Simulation summary

Compound & Space group & Case & Method & Remark & Result \\
\hline
Be2YNbGe2 & P-3m1 & - & r²SCAN & - & density of states within about 0.4 eV of the Fermi level 0.223 states/eV per atom \\
cubic CsSnBr$_3$ & #221 & - & LAK & - & calculated band gap 0.8 eV \\
PtPdGe$_2$ & #26 & - & PBE & - & density of states within about 0.4 eV of the Fermi level 0.288 states/eV per atom \\
ordered GaAs$_{0.5}$P$_{0.5}$ & #115 & 2/2 SL & PET-OMAD-S (machine-learned potential) & - & volume 21 Å³ per atom \\
I$_{4}$S$_{2}$Sb$_{4}$SeTe & Pm & 2 + 2 superlattice & PBE+D3(BJ) & - & volume 31 Å³ per atom \\
AlGaP2 & P-4m2 & 1 + 1 superlattice & PBEsol & - & density 3.246 g/cm³; mean distance to the nearest neighbour 2.361 Å; lattice constant a 3.859 Å; lattice constant c 5.450 Å; mean distance from Al to its 4 nearest neighbours 2.363 Å; mean distance from Ga to its 4 nearest neighbours 2.361 Å \\
Ti$_2$MoWSe$_8$ & #187 & 1/1 SL & GFN1-xTB (tight binding) & doubtful: it relaxed to a cell whose proportions differ from the given one's by over 8% & density of states within about 0.4 eV of the Fermi level 0.632 states/eV per atom \\
MnCoPt3Ni3 & Pmm2 & 1 + 1 superlattice & PET-OMat-S (machine-learned potential) & - & volume 13 Å³ per atom \\
TaS2 & - & sheet, two layers, turned 180°, S over S & r²SCAN & - & density of states within about 0.2 eV of the Fermi level 0.725 states/eV per atom \\
TaNbPSbS2 & Pm & 2 + 2 superlattice & PBE & doubtful: the average over energy may be far from the value at the Fermi level itself, and can even change the other way & density of states within about 0.4 eV of the Fermi level 0.388 states/eV per atom \\
Ag2CuAuPd2Sn2 & Pm & 2 + 2 superlattice & PBE & - & density of states within about 0.4 eV of the Fermi level 0.356 states/eV per atom \\
SbAsS$_2$I$_2$ & #26 & 4/4 SL & PBE+D3(BJ) & - & electron effective mass 0.31 electron masses \\
CuAuAgIn & P4/mmm & 1 + 1 superlattice & PBE+D4 & - & volume 17 Å³ per atom \\
VTeSe & - & sheet, two layers, turned 180°, Se over a hollow & vdW-DF & - & magnetic moment 0.3 μB per atom \\
In$_2$GaP$_2$As & #44 & - & PET-MAD-S 1.6 (machine-learned potential) & - & volume 25 Å³ per atom \\
Pb$_3$CdSe$_2$S$_2$ & #160 & 2/2 SL & PET-OMat-S (machine-learned potential) & - & elastic Debye temperature 175.8 K \\
Ag$_2$CuSn & #6 & - & LDA & doubtful: it includes the strain energy of another functional's geometry & formation energy 0.0 eV per atom \\
Fe2CoPt3NiRh & Pm & 2 + 2 superlattice & SevenNet-0 (machine-learned potential) & - & formation energy -0.1 eV per atom \\
ScInAlN$_3$ & #8 & - & PBE & - & hole mass (harmonic mean over directions) 1.562 m_e \\
NbRu2Al & P4/mmm & - & PBE & - & lattice constant a 3.114 Å; lattice constant c 6.109 Å; density 9.029 g/cm³; mean distance to the nearest neighbour 2.670 Å; mean distance from Nb to its 8 nearest neighbours 2.699 Å \\
Mn$_2$NiCuBiSb & #115 & 2/2 SL & PBEsol & - & formation energy 0.1 eV per atom \\
MgCdZn2O4 & P4/mmm & 1 + 1 superlattice & LDA & - & elastic constant C44 72.27 GPa \\
PtClBr & - & 2D slab, bilayer, one layer rotated by 180°, Br directly above Pt & LDA & - & calculated band gap 0.0 eV \\
LiBiTi$_2$O$_6$ & #146 & - & MACE-MPA-0 (machine-learned potential) & - & formation energy -2.6 eV per atom \\